[ωB97X-D3(BJ)] gaseous MnCp(CO)(CNMe), name: carbonyl(cyclopentadienyl)(methyl isocyanide)manganese (remark: a ground state's spin is unsure): shortest center-to-ligand Mn-C distance = 1.795 Å, center-to-ligand d_max(Mn–C) = 2.202 Å, angle C-Mn-C = 99 °, minimum C–Mn–Cp angle = 127 °, maximum C–Mn–Cp angle = 133 °